{"compound": "PtSi", "space_group": "Pnma", "system": "suspended 0.44 nm diameter [001]-oriented nanowire, periodic Pt3Si3 cell of 6 atoms, current parallel to the wire, at 300 K", "method": "RPBE on rescaled r²SCAN geometries", "remark": "not checked against measurements; partly reconstructed from the ideal cut; gapped, so only thermal carriers conduct and the value is very unsure", "Sharvin conductance [G₀]": 0.0002, "ballistic electrical conductance divided by cross-section area [×10¹⁵ S/m²]": 0.0001, "ratio of ballistic conductance per cross-sectional area to that of the bulk": 0.0002, "ratio of electrical conductivity to that of the bulk for a common constant relaxation time": 0.000}
{"compound": "CoAl", "space_group": "Pm-3m", "system": "suspended 0.42 nm diameter [111]-oriented nanowire, periodic Al3Co3 cell of 6 atoms, current parallel to the wire, at 300 K", "method": "DFT-PBEsol", "remark": "not checked against measurements", "Sharvin conductance [G₀]": 3.47, "ballistic electrical conductance divided by cross-section area [×10¹⁵ S/m²]": 1.95, "ratio of ballistic conductance per cross-sectional area to that of the bulk": 4.44, "ratio of electrical conductivity to that of the bulk for a common constant relaxation time": 4.62, "relative contribution of the majority spin channel to the total ballistic conductance [%]": 43}
{"compound": "Pt", "space_group": "Fm-3m", "system": "suspended 1.95 nm diameter [110]-oriented nanowire, longitudinal transport at 300 K, 55 atoms per period", "method": "DFT-PBEsol", "remark": "not checked against measurements; the k-mesh may miscount a channel", "Sharvin conductance [G₀]": 52.6, "ballistic electrical conductance divided by cross-section area [×10¹⁵ S/m²]": 1.37, "ratio of ballistic conductance per cross-sectional area to that of the bulk": 0.639, "ratio of electrical conductivity to that of the bulk for a common constant relaxation time": 0.418}
{"compound": "TiSi", "space_group": "Pnma", "system": "suspended 0.56 nm diameter [010]-oriented nanowire, periodic Ti3Si3 cell of 6 atoms, current parallel to the wire, at 300 K", "method": "PBEsol on rescaled r²SCAN geometries", "remark": "not checked against measurements", "Sharvin conductance [G₀]": 2.22, "ballistic electrical conductance divided by cross-section area [×10¹⁵ S/m²]": 0.713, "ratio of ballistic conductance per cross-sectional area to that of the bulk": 2.71, "ratio of electrical conductivity to that of the bulk for a common constant relaxation time": 1.97, "relative contribution of the majority spin channel to the total ballistic conductance [%]": 35}
{"compound": "NbP", "space_group": "I41md", "system": "suspended 0.99 nm diameter [100]-oriented nanowire, periodic Nb8P8 cell of 16 atoms, current parallel to the wire, at 300 K", "method": "PBEsol on rescaled r²SCAN geometries", "remark": "not checked against measurements", "Sharvin conductance [G₀]": 3.74, "ballistic electrical conductance divided by cross-section area [×10¹⁵ S/m²]": 0.383, "ratio of ballistic conductance per cross-sectional area to that of the bulk": 5.94, "ratio of electrical conductivity to that of the bulk for a common constant relaxation time": 2.40, "relative contribution of the majority spin channel to the total ballistic conductance [%]": 56}
{"compound": "Al3Sc", "space_group": "Pm-3m", "system": "suspended 0.46 nm diameter [100]-oriented nanowire, periodic Al3Sc cell of 4 atoms, current parallel to the wire, at 300 K", "method": "DFT-r2SCAN", "remark": "not checked against measurements; magnetic here, unlike the bulk, perhaps spuriously", "Sharvin conductance [G₀]": 1.98, "ballistic electrical conductance divided by cross-section area [×10¹⁵ S/m²]": 0.917, "ratio of ballistic conductance per cross-sectional area to that of the bulk": 1.58, "ratio of electrical conductivity to that of the bulk for a common constant relaxation time": 0.644, "relative contribution of the majority spin channel to the total ballistic conductance [%]": 50}
{"compound": "TiAl", "space_group": "P4/mmm", "system": "free-standing 0.78 nm diameter [001] nanowire, indices of the four-atom cell, 12 atoms per repeat, as Al6Ti6, 300 K, current along the wire", "method": "DFT-r2SCAN", "remark": "not checked against measurements; magnetic here, unlike the bulk, perhaps spuriously; gapped, so only thermal carriers conduct and the value is very unsure", "Sharvin conductance [G₀]": 0.498, "ballistic electrical conductance divided by cross-section area [×10¹⁵ S/m²]": 0.0813, "ratio of ballistic conductance per cross-sectional area to that of the bulk": 0.114, "ratio of electrical conductivity to that of the bulk for a common constant relaxation time": 0.0539}
{"compound": "TaP", "space_group": "I41md", "system": "suspended 0.6 nm diameter [100]-oriented nanowire, periodic Ta3P3 cell of 6 atoms, current parallel to the wire, at 300 K", "method": "PBEsol on rescaled r²SCAN geometries", "remark": "not checked against measurements", "ballistic conductance at E − EF = -0.2 eV [G₀]": 5.00, "ballistic conductance at E − EF = -0.1 eV [G₀]": 5.00, "ballistic conductance at E − EF = +0.1 eV [G₀]": 4.99, "ballistic conductance at E − EF = +0.2 eV [G₀]": 4.78}